DFT results

* single interstitial Zr atom in a-NbN, largest-void insertion with ionic relaxation, mean of the per-site values: PBEsol on r2SCAN geometries (remark: not checked against measurements; a learned potential made the glass; an estimate, as the glass settled further at some sites) solution energy with bulk zirconium as the reference state -1.23 eV
* MoSi₂ in I4/mmm, substitutional Sb on the Si site (Sb_Si), chemical potentials bounded by the elemental phases or spontaneous vacancy formation, competing compounds not considered: PBEsol on r2SCAN geometries (remark: not checked against measurements; may not be converged with the cell's size) heat of solution of bulk antimony at the Mo-rich limit 1.32 eV, heat of solution of bulk antimony at the Si-rich limit 2.23 eV
* RhSi in Pnma, substitutional Re on the Rh site (Re_Rh): PBEsol on r2SCAN geometries (remark: not checked against measurements) defect formation energy of dissolved Re, chemical potentials fixed by bulk Re and bulk Rh 1.61 eV
* single interstitial Ir atom in a-La₂Si₂O₇, q = +1, E_F = E_g/2 above the VBM, average of the lowest-energy sites of all cells: r2SCAN+rVV10 on r2SCAN geometries (remark: not checked against measurements; a learned potential made the glass) solution energy with bulk iridium as the reference state 2.88 eV, insertion energy relative to an isolated Ir atom -4.70 eV
* RuSi in Pm-3m, Re on Si's site, rich limits set by the pure elements or spontaneous vacancies, ignoring other compounds: PBEsol on r2SCAN geometries (remark: not checked against measurements; may not be converged with the cell's size) heat of solution of bulk rhenium at the Ru-rich limit 2.91 eV, heat of solution of bulk rhenium at the Si-rich limit 3.83 eV
* an extra Ni atom in borophosphosilicate glass with three B and two P to 14 Si, charge +1, Fermi level at mid-gap, mean over cells' lowest sites: DD-PBE0 on r2SCAN geometries (remark: not checked against measurements; the glass is a bond-switching model) insertion energy relative to an isolated Ni atom -3.05 eV
* AuAl₂ in Fm-3m, substitutional Ta on the Au site (Ta_Au): PBEsol on r2SCAN geometries (remark: not checked against measurements) defect formation energy of dissolved Ta, chemical potentials fixed by bulk Ta and bulk Au 4.27 eV
* Nb₂N in P-31m, substitutional Be on the N site (Be_N), most stable of the symmetry-inequivalent sites: optB86b-vdW on r2SCAN geometries (remark: not checked against measurements) Be impurity formation energy, referenced to bulk Be and N₂ 4.17 eV
* single interstitial Ge atom in a-Ru₅₀Ti₅₀, largest-void insertion with ionic relaxation, mean of the per-site values: r²SCAN (remark: not checked against measurements; a learned potential made the glass) solution energy with bulk germanium as the reference state -0.53 eV, solution energy at the saddle point of the lowest-barrier hop, relative to bulk Ge 0.50 eV
* an extra Zn atom in amorphous MgSiO3, charge +1, Fermi level at mid-gap, mean over cells' lowest sites: DD-PBE0 on r2SCAN geometries (remark: not checked against measurements; a learned potential made the glass) insertion energy relative to an isolated Zn atom -0.89 eV
* an extra Ir atom in amorphous Al2SiO5, charge +1, Fermi level at mid-gap, mean over cells' lowest sites: DD-PBE0 on r2SCAN geometries (remark: not checked against measurements; a learned potential made the glass) insertion energy relative to an isolated Ir atom -2.72 eV
* single interstitial In atom in a-La₂Si₂O₇, q = 0, ensemble mean over amorphous models, lowest-energy site in each: HSE06 on r2SCAN geometries (remark: not checked against measurements; a learned potential made the glass) insertion energy relative to an isolated In atom 0.18 eV
* W2N in I41/amd, La on W's site: r²SCAN (remark: not checked against measurements; the host's order may not be its lowest; the ideal crystal is unstable in this method) defect formation energy of dissolved La, chemical potentials fixed by bulk La and bulk W 1.03 eV
* TaSi₂ in P6₂22, substitutional vanadium on the Si site: PBEsol on r2SCAN geometries (remark: not checked against measurements) defect formation energy of dissolved V, chemical potentials fixed by bulk V and bulk Si 1.55 eV
* single interstitial K atom in a-Al₃O₃N, q = +1, E_F = E_g/2 above the VBM, average of the lowest-energy sites of all cells: r2SCAN+rVV10 on r2SCAN geometries (remark: not checked against measurements; a learned potential made the glass; the glass settled further in some cells) solution energy with bulk potassium as the reference state -0.39 eV
* Nb₄N₃ in I4/mmm, Sn interstitial (Snᵢ): PBEsol on r2SCAN geometries (remark: not checked against measurements) E_sol(Sn) vs. bulk Sn 7.25 eV
* single added Ir atom in borophosphosilicate glass of composition B:P:Si = 3:2:14, q = 0, ensemble mean over amorphous models, lowest-energy site in each: r²SCAN (remark: not checked against measurements; the glass is a bond-switching model) solution energy with bulk iridium as the reference state 4.13 eV, insertion energy relative to an isolated Ir atom -2.98 eV
* Ti₂AlN in P6₃/mmc, C at a vacancy trap on the Al sublattice, C with 3 Ti and 2 Al neighbors, including vacancy formation, C and Al chemical potentials from diamond and pure Al: r2SCAN+rVV10 on rescaled r2SCAN geometries (remark: not checked against measurements; a site further from the vacancy may bind it more) heat of solution without zero-point correction 3.84 eV
* HfC in Fm-3m, substitutional Zr on the Hf site (Zr_Hf): RPBE on r2SCAN geometries (remark: not checked against measurements) defect formation energy of dissolved Zr, chemical potentials fixed by bulk Zr and bulk Hf 0.12 eV
* NbN in P-6m2, substitutional Pd on the Nb site (Pd_Nb), chemical potentials bounded by the elemental phases or spontaneous vacancy formation, competing compounds not considered: optB86b-vdW on r2SCAN geometries (remark: not checked against measurements) heat of solution of bulk palladium at the Nb-rich limit 3.88 eV, heat of solution of bulk palladium at the N-rich limit 1.21 eV
* an extra Ge atom in amorphous La2O3, charge +4, Fermi level at mid-gap, mean over cells' lowest sites: PBEsol on r2SCAN geometries (remark: not checked against measurements; a learned potential made the glass; the glass settled further in some cells; this method may prefer other sites) solution energy with bulk germanium as the reference state -0.31 eV, insertion energy relative to an isolated Ge atom -4.46 eV
* TiSi2 in Fddd, Ar trapped at a vacancy of Ti, Ar next to 4 Ti and 10 Si, one Si atom moved from its own site to a site of Ti, including the vacancy's formation, Ar taken from Ar gas, removed Ti referred to the pure element: r²SCAN (remark: not checked against measurements) heat of solution without zero-point correction 9.63 eV, dissolution energy including zero-point vibrational energy 9.67 eV
* single interstitial In atom in a-Ru₈₀P₂₀, largest-void insertion with ionic relaxation, mean of the per-site values: RPBE on r2SCAN geometries (remark: not checked against measurements; a learned potential made the glass) solution energy with bulk indium as the reference state 1.38 eV
* Ta₅N₆ in P6₃/mcm, Os interstitial (Osᵢ): optB86b-vdW on r2SCAN geometries (remark: not checked against measurements) E_sol(Os) vs. bulk Os 5.32 eV